Calculated properties

When CdGa4P4S (R3m, No. 160) (+1.5% biaxial strain in the (10-10) plane) is calculated with PET-OMAD-S (machine-learned potential), the energy difference ΔE with respect to the unstrained lattice is 4.313 meV atom⁻¹ and the ⟨σ∥⟩ (tension positive) is 2.158 GPa.